DFT results

HSE06+D3 run on YSeCl (Pmmn), on the lattice of YSCl finished: CBM effective mass = 0.61 mₑ
HSE06 run on MgCu₂SnTe₄ (No. 121) finished: CBM effective mass = 0.12 mₑ